TiAg2 (P4/nmm) by DFT-r2SCAN -> reflectivity at 450 nm 68 %, reflectivity at 550 nm 70 %, reflectivity at 633 nm 66 %, reflectivity at 650 nm 65 %
Ca3N8NbTa3 (R-3m, #166) by DFT-r2SCAN -> reflectivity at 450 nm 31 %, reflectivity at 550 nm 28 %, reflectivity at 633 nm 18 %, reflectivity at 650 nm 17 %
Y3IrIn3Ge2 (P-62m) by DFT-r2SCAN -> reflectivity at 450 nm 52 %, reflectivity at 550 nm 51 %, reflectivity at 633 nm 52 %, reflectivity at 650 nm 52 %
N3PTi4 (P6_3/mmc, #194) by DFT-r2SCAN -> reflectivity at 450 nm 51 %, reflectivity at 550 nm 64 %, reflectivity at 633 nm 73 %, reflectivity at 650 nm 74 %
As2LaNi (I-4m2, #119) by DFT-r2SCAN -> reflectivity at 450 nm 38 %, reflectivity at 550 nm 47 %, reflectivity at 633 nm 44 %, reflectivity at 650 nm 45 %
Ca3Rh4Zr (P4/mmm, #123) by DFT-r2SCAN -> reflectivity at 450 nm 38 %, reflectivity at 550 nm 51 %, reflectivity at 633 nm 58 %, reflectivity at 650 nm 60 %
Ga2GeTe4 (I-42m, #121) by r²SCAN+rVV10 -> reflectivity at 450 nm 39 %, reflectivity at 550 nm 35 %, reflectivity at 633 nm 36 %, reflectivity at 650 nm 36 %
Y2Os2Ge2B (C2/m) by DFT-r2SCAN -> reflectivity at 450 nm 45 %, reflectivity at 550 nm 41 %, reflectivity at 633 nm 39 %, reflectivity at 650 nm 39 %
Ac2BiHO (I-4m2, #119) by DFT-r2SCAN -> reflectivity at 450 nm 36 %, reflectivity at 550 nm 40 %, reflectivity at 633 nm 36 %, reflectivity at 650 nm 36 %
Al3Ca2Pd4 (Cmce, #64) by DFT-r2SCAN -> reflectivity at 450 nm 52 %, reflectivity at 550 nm 58 %, reflectivity at 633 nm 64 %, reflectivity at 650 nm 65 %
Ga5PtZr (P4/mmm, #123) by DFT-r2SCAN -> reflectivity at 450 nm 56 %, reflectivity at 550 nm 56 %, reflectivity at 633 nm 61 %, reflectivity at 650 nm 61 %
Sc5MgZn4 (P4/mmm) by DFT-r2SCAN -> reflectivity at 450 nm 47 %, reflectivity at 550 nm 52 %, reflectivity at 633 nm 54 %, reflectivity at 650 nm 54 %
AgAs2Tb (Pnma, #62) by DFT-r2SCAN -> reflectivity at 450 nm 47 %, reflectivity at 550 nm 51 %, reflectivity at 633 nm 48 %, reflectivity at 650 nm 48 %
L12 FePd3 by DFT-r2SCAN -> reflectivity at 450 nm 65 %, reflectivity at 550 nm 67 %, reflectivity at 633 nm 68 %, reflectivity at 650 nm 68 %
AgAlY2 (P4/mmm, #123) by DFT-r2SCAN -> reflectivity at 450 nm 44 %, reflectivity at 550 nm 49 %, reflectivity at 633 nm 52 %, reflectivity at 650 nm 52 %
Au2Ca2La (P4/mbm, #127) by DFT-r2SCAN -> reflectivity at 450 nm 54 %, reflectivity at 550 nm 58 %, reflectivity at 633 nm 59 %, reflectivity at 650 nm 59 %
Fe3GeMn2 (I4_1/amd, #141) by DFT-r2SCAN -> reflectivity at 450 nm 56 %, reflectivity at 550 nm 60 %, reflectivity at 633 nm 62 %, reflectivity at 650 nm 62 %
Al6AuNiY2 (P4mm, #99) by DFT-r2SCAN -> reflectivity at 450 nm 55 %, reflectivity at 550 nm 57 %, reflectivity at 633 nm 57 %, reflectivity at 650 nm 58 %
Ga2La3Zn9 (Immm, #71) by DFT-r2SCAN -> reflectivity at 450 nm 64 %, reflectivity at 550 nm 63 %, reflectivity at 633 nm 63 %, reflectivity at 650 nm 63 %
ScZrTi2N4 (P2/m) by DFT-r2SCAN -> reflectivity at 450 nm 14 %, reflectivity at 550 nm 57 %, reflectivity at 633 nm 77 %, reflectivity at 650 nm 79 %
CoGaGe (F-43m) by DFT-r2SCAN -> reflectivity at 450 nm 48 %, reflectivity at 550 nm 48 %, reflectivity at 633 nm 51 %, reflectivity at 650 nm 53 %
AlAuCuSc (F-43m, #216) by DFT-r2SCAN -> reflectivity at 450 nm 41 %, reflectivity at 550 nm 49 %, reflectivity at 633 nm 57 %, reflectivity at 650 nm 58 %
CoCuPd4 (P4/mmm, #123) by DFT-r2SCAN -> reflectivity at 450 nm 61 %, reflectivity at 550 nm 69 %, reflectivity at 633 nm 71 %, reflectivity at 650 nm 72 %
PtSiSr (P2_13, #198) by DFT-r2SCAN -> reflectivity at 450 nm 52 %, reflectivity at 550 nm 49 %, reflectivity at 633 nm 49 %, reflectivity at 650 nm 48 %
Sc4GaAsSe2 (P2/m) by DFT-r2SCAN -> reflectivity at 450 nm 35 %, reflectivity at 550 nm 38 %, reflectivity at 633 nm 41 %, reflectivity at 650 nm 41 %
RuSi (P2_1/c, #14) by DFT-r2SCAN -> reflectivity at 450 nm 50 %, reflectivity at 550 nm 46 %, reflectivity at 633 nm 43 %, reflectivity at 650 nm 42 %
Ba2Ag5Zn5 (Amm2) by DFT-r2SCAN -> reflectivity at 450 nm 58 %, reflectivity at 550 nm 65 %, reflectivity at 633 nm 69 %, reflectivity at 650 nm 70 %
Ag2Mg6Pt (P-3m1, #164) by DFT-r2SCAN -> reflectivity at 450 nm 78 %, reflectivity at 550 nm 80 %, reflectivity at 633 nm 80 %, reflectivity at 650 nm 79 %
Au3SbSn2 (C2/c, #15) by DFT-r2SCAN -> reflectivity at 450 nm 53 %, reflectivity at 550 nm 61 %, reflectivity at 633 nm 65 %, reflectivity at 650 nm 66 %
AlGa2Ti (I-4m2, #119) by DFT-r2SCAN -> reflectivity at 450 nm 52 %, reflectivity at 550 nm 53 %, reflectivity at 633 nm 49 %, reflectivity at 650 nm 49 %
CoPd3 (I4/mmm, #139) by DFT-r2SCAN -> reflectivity at 450 nm 65 %, reflectivity at 550 nm 68 %, reflectivity at 633 nm 69 %, reflectivity at 650 nm 69 %
Cu2Ge2La (I4/mmm, #139) by DFT-r2SCAN -> reflectivity at 450 nm 48 %, reflectivity at 550 nm 47 %, reflectivity at 633 nm 47 %, reflectivity at 650 nm 48 %